Simulation summary

GeSi$_2$N$_4$ in Pm, monoclinic (-3.6% biaxial strain in (100), no Poisson relaxation) was studied in LDA, where its mean in-plane stress, positive in tension equals -21.99 GPa.
Within PBEsol, In$_3$ScO$_6$ in R3, rhombohedral (+3% biaxial strain in (0001), no Poisson relaxation) is found to have a mean in-plane stress, positive in tension of 11.42 GPa.